DFT results

- CuCoO5P [C2/c]: r2SCAN+U largest atomic moment 2.54 μB, magnetisation 0.00 T, lead of parallel spins over the best other order -25.4 meV per magnetic atom
- GaCdSc2 [Fm-3m]: r2SCAN volume 20.2 Å³/atom
- AuI [P42/ncm]: HSE06 computed band gap 2.20 eV
- BeTaB4 [Cmmm]: r2SCAN volume 8.1 Å³/atom
- Co3Na5O8 [P1]: r2SCAN+U energy of formation -1.36 eV/atom
- Hf8Lu3La5O28 [R3m]: r2SCANh volume 13.5 Å³/atom
- Mn12CuCl26 [P-1]: r2SCAN+U density 3.04 g/cm³, energy above competing phases 19 meV/atom
- BaAgZnSb2 [P4/nmm]: r2SCAN shear modulus 8 GPa, Young's modulus 24 GPa